- Si, pair made of a substitutional gallium atom and a substitutional gallium atom, in its lowest form at each charge: HSE06 (remark: the pair may not be bound) ΔV_rel (q = -2, EF = EV) 6.6 Å^3, ΔV_rel (q = -2, EF = EC) 12.3 Å^3, ∂E^f/∂ε_biax, (001) plane, tensile ε > 0, q = -2, EF = VBM -51 meV/%, strain derivative of the defect formation energy for uniaxial stress along [110] (tensile strain positive), charge state -2, EF at the VBM, minimum over defect orientations -25 meV/%, maximum strain derivative of the defect formation energy over orientations, uniaxial tension along [110], charge state -2, Fermi level at the VBM -23 meV/%
- β-Si3N4, yttrium at the silicon position, in its lowest form at each charge: DD-r²SCAN (remark: not checked against measurements) relaxation volume in charge state 0 17.3 Å^3
- HfO2 [Pca21, #29], nitrogen at the oxygen position, in its lowest form at each charge: HSE06 (remark: not checked against measurements) relaxation volume in charge state 0 1.9 Å^3
- bixbyite In2O3 [Ia-3], interstitial Pt, in the lowest form on its migration path: r2SCAN (remark: depends on the cell's size; not checked against measurements) ΔV_rel (q = +2, EF = EV) 16.0 Å^3, ΔV_rel (q = +2, EF = EC) 26.8 Å^3
- 4H-SiC [P63mc], B on Si's site next to O on C's site, in its lowest form at each charge: r2SCAN (remark: not checked against measurements) relaxation volume in charge state 0 -5.5 Å^3, rate of change of formation energy with (001) in-plane biaxial tensile strain at charge 0 80 meV/%, rate of change of the formation energy with uniaxial-stress tensile strain along [100], q = 0, lowest value over orientations -14 meV/%, rate of change of the formation energy with uniaxial-stress tensile strain along [100], q = 0, highest value over orientations 125 meV/%
- GaAs, gallium vacancy defect, in its lowest form at each charge: r2SCAN ΔV_rel (q = -3, EF = EV) -13.2 Å^3, ΔV_rel (q = -3, EF = EC) -66.4 Å^3, ∂E^f/∂ε_biax, (001) plane, tensile ε > 0, q = -3, EF = VBM 69 meV/%, strain derivative of the defect formation energy under uniaxial tension along [110], charge state -3, Fermi level at the VBM 34 meV/%
- theta-Al2O3 [C2/m], interstitial As, in the lowest form on its migration path: HSE06 (remark: a rival form or path lies close; not checked against measurements) ΔV_rel (q = -1, EF = EV) 27.4 Å^3, ΔV_rel (q = -1, EF = EC) 20.1 Å^3
- AlIr [Pm-3m, #221], F trapped at a vacancy of Ir, F next to 6 Al: r2SCAN (remark: the real crystal is probably full of vacancies, unlike this ideal one; rough, from a coarse k-mesh) trace of the relaxation volume tensor -1.8 Å^3
- Ir [Fm-3m, #225], interstitial nitrogen diffusion, at the highest saddle for diffusion in three dimensions, N next to 3 Ir: r2SCAN (remark: rough, from a coarse k-mesh) trace of the relaxation volume tensor 11.7 Å^3
- AlN, pair made of hafnium at the aluminum position and oxygen at the nitrogen position, in its lowest form at each charge: r2SCAN (remark: not checked against measurements) ΔV_rel (q = +1, EF = EV) 8.5 Å^3, ΔV_rel (q = +1, EF = EC) 15.3 Å^3, ∂E^f/∂ε_biax, (001) plane, tensile ε > 0, q = +1, EF = VBM -98 meV/%, strain derivative of the defect formation energy for uniaxial stress along [100] (tensile strain positive), charge state +1, EF at the VBM, minimum over defect orientations -48 meV/%, maximum strain derivative of the defect formation energy over orientations, uniaxial tension along [100], charge state +1, Fermi level at the VBM -18 meV/%
- ZrHfO4 [Pc, #7], interstitial argon, an ordered alloy, in the lowest form on its migration path: PBEsol (remark: depends on the cell's size; a rival form or path lies close; not checked against measurements) relaxation volume in charge state 0 17.8 Å^3
- argutite (GeO2), tungsten at the germanium position, in its lowest form at each charge: r2SCAN (remark: not checked against measurements) ΔV_rel (q = +2, EF = EV) 7.1 Å^3, ΔV_rel (q = +2, EF = EC) 23.6 Å^3, ∂E^f/∂ε_biax, (001) plane, tensile ε > 0, q = +2, EF = VBM -133 meV/%, strain derivative of the defect formation energy under uniaxial tension along [100], charge state +2, Fermi level at the VBM -35 meV/%